DFT results

WMnFe$_{4}$ in F$\bar{4}$3m, No. 216, neutral W monovacancy (V$_\text{W}$), supercell of 24 atoms; PBEsol; density of states N(E) averaged over approximately E$_{F}$ ± 0.4 eV: 1.120 states/eV per atom; spin polarization near E$_{F}$: -1.98 %; maximum local spin moment: 3.065 μB
Hf$_{2}$ZrNbS$_{8}$ in P3m1, No. 156, N dopant on a S site (N$_\text{S}$) (site 1 of 8), 1 out of 24; rVV10; density of states N(E) averaged over approximately E$_{F}$ ± 0.4 eV: 0.321 states/eV per atom